## NiPt₂Si₃ (P2₁2₁2₁)
r2SCAN meta-GGA results
shear modulus: 82 GPa
tensile modulus: 214 GPa

## PdSeO₄ (C2/c)
r2SCAN+rVV10 results
calculated E_g^dir: 1.79 eV

## ordered Ga₁.₁₂₅Al₀.₈₇₅O₃ (Pm)
r2SCAN meta-GGA results
donor level depth E_C − E_D (hydrogenic model): 62.9 meV
orbit radius of a donor electron in the hydrogenic model: 11.7 angstrom
ε_static (point-charge screening): 9.7

## Sb₇Te (0001) (R3̄m)
r2SCAN+rVV10 results
specific surface energy: 0.2 J/m²

## Y₂CdGa₃Ge (010) (Cmcm)
r2SCAN meta-GGA results
specific surface energy: 0.7 J/m²

## BeMoN₂ (101̄0) (P6₃mc)
r2SCAN meta-GGA results
specific surface energy: 2.4 J/m²

## Hf₃Ti₃BBi₂ (P6̄2m)
r2SCAN meta-GGA results
density ρ: 10.74 g cm⁻³
energy above the convex hull of competing phases: -16 meV atom⁻¹
cohesive energy E_c: 5.25 eV per atom
density of states at the Fermi level: 0.21 per eV per atom

## CuSe (112̄0) (P6₃mc)
r2SCAN meta-GGA results
work function: 5.3 eV